First-principles data

Task: estimate the transition-state theory on rev-vdW-DF2//r²SCAN+rVV10 result for the reaction Mo(PhEt)2 → C16H19Mo* + H* (by C-H scission, on the surface's metal atoms; Mo(PhEt)2 = bis(ethylbenzene)molybdenum) at a full inhibitor layer of ethanol (bound by EtOH → C2H5O* + ½ H2; 6.7 per nm²) on bare (100) face of TiN (A = 1.78 nm², P = 10 Pa) (remark: not checked against measurements; no saddle was found; the products lie above the transition state; with estimated vibrations).
Answer: log10 of the probability of reaction per gas-surface collision at 250 °C -24.8